a single O adatom on Rh(110)
functional: DFT-PBEsol
distance to the closest Rh atom at the energetically most favorable site: 1.86 Å
perpendicular height over the clean surface's highest atom, in the most favorable site: 1.33 Å
Bader charge at the lowest-energy site: -0.70 e
adatom local spin magnetic moment, magnitude, by Hirshfeld analysis at the energetically most favourable site: 0.00 Bohr magnetons